| Crystal | System | Method | Remark | Result |
|---|---|---|---|---|
| (111) face of TiN with a full O adlayer, one-third H-capped, occupying the positions of the missing next N layer | Si atom (in C6H19N2Si, which has no bond to the surface; bonded to 2 N and 2 C) of reacted SiMe2(NMe2)2 (turned into C6H19N2Si (with H from the slab, with no bond to the surface)), adsorbate coverage of 1.08 per nm² | r2SCAN ΔSCF on r2SCAN+rVV10 geometries | not checked against measurements; an idealized termination; other products may be lower | initial-state part of the Si 2p3/2 shift (relative to Si bonded to 2 N and 2 C in gaseous SiMe2(NMe2)2, after adding the adsorbate-free surface's work function) 2.06 eV |
| clean Si(100)-p(2×2) surface with asymmetric dimers | Si atom (bonded to 3 Cl and Si) of intact adsorbed Si2Cl6, adsorbate coverage of 0.85 per nm² | r2SCAN ΔSCF on r2SCAN+rVV10 geometries | not checked against measurements; at best metastable, as a reacted form is lower | initial-state contribution to the Si 2p3/2 core-level shift relative to Si bonded to 3 Cl and Si in gas-phase Si₂Cl₆ -0.43 eV |